DFT results

γ-indium(II) selenide [R3m], free-standing 2D crystal, N = 2 layers by PBE+D3(BJ) => conduction-band effective mass 0.15 m₀
In2SeS [P3m1] by PBE+D3(BJ) => a-axis length 3.958 Å, c 16.33 Å, calculated density 5.106 g/cm^3, ⟨dNN⟩ 2.598 Å, average layer-to-layer distance 8.164 Å
Hg2SSe [P3m1], (11-20)-oriented surface, thickness t = 8.5 Å by PW91 => E_vac − E_VBM 5.50 eV
In3GaScAlN6 [Cm] by r²SCAN => mean atomic volume 13.8 Å³ per atom
barium dihydride (BaH2) [Pnma], (010)-oriented surface, thickness t = 4.1 Å by optB88-vdW => EA 1.61 eV
MnBi2Te4 [R-3m], free-standing 2D crystal, N = 2 layers by LAK => E_vac − E_VBM 4.59 eV
BiSbTe3 [Cm], free-standing 2D crystal, N = 2 layers by PBE+D3(BJ) => ⟨dNN⟩ 3.045 Å, vertical height h between the lowest and highest atoms 17.72 Å, average layer-to-layer distance 10.13 Å
NaLiTa2O6 [R3] by LDA (remark: doubtful) => conduction-band effective mass 0.88 m₀
InGa2P3 [P3m1], neutral H_i defect, 24-atom simulation cell, with respect to the elemental phases by SevenNet-0 (machine-learned potential) => ΔEf 0.71 eV
rock-salt NaF [Fm-3m], (001) surface, 7.0 Å film by PBE => E_vac − E_VBM 6.79 eV
K3NaTe2 [P-4m2] by SCAN => mean atomic volume 42.0 Å³ per atom
TiSiC2 [P3m1], (11-20) surface, 9.7 Å film by PBEsol => E_surf 2.05 J/m²
GaVC2 [R3m], (11-20)-oriented surface, thickness t = 6.5 Å by PBEsol => EA 3.91 eV
beta-mercury(II) sulfide, (110)-oriented surface, thickness t = 12.5 Å by HSE03 => E_vac − E_VBM 5.95 eV; vs expt.: HgS (phase not stated): ionisation energy 5.9 eV (photoelectric threshold)
TiTaAlC [P-3m1], Si_Al defect, substitution level 1/8 by PBE (remark: doubtful) => energy of substitution -0.13 eV
NiTiCl6 [R3] by LDA (remark: doubtful) => conduction-band effective mass 3.27 m₀
PbFCl [P6_3/mmc], (11-20)-oriented surface, thickness t = 6.4 Å by r²SCAN => ⟨dNN⟩ 2.524 Å, separation of the film's two opposite outermost atomic planes 4.161 Å, closest atom–atom distance 2.239 Å
molybdenum mononitride (MoN) [P6_3/mmc], S_N defect, substitution level 1/16 by PBEsol => energy of substitution 1.97 eV
Zn2SeTe [P3m1] by HSE06@PBE => theoretical bandgap 1.21 eV; vs expt.: ZnSe0.5Te0.5 (alloy, F-43m): band gap 2.12 eV
ZrSiC2 [Pmc21], (010) surface, 12.5 Å film by PBEsol (remark: doubtful: the average over energy may be far from the value at the Fermi level itself, and can even change the other way) => electronic DOS in a window of about ±0.2 eV centered on the Fermi energy 0.056 states/eV per atom
Ru2Pt2NiAl5 [P4mm], (110)-oriented surface, thickness t = 8.7 Å by PBEsol (remark: doubtful: it includes the strain energy of another functional's geometry) => E_surf 1.95 J/m²
BiSbSeTe2 [Cm] by r²SCAN => mean atomic volume 33.6 Å³ per atom
HfZr3Sn4S16 [P2/m] by PBEsol => ΔHf -0.94 eV/atom
Zn3STe2 [Cm] by PBE => closest atom–atom distance 2.373 Å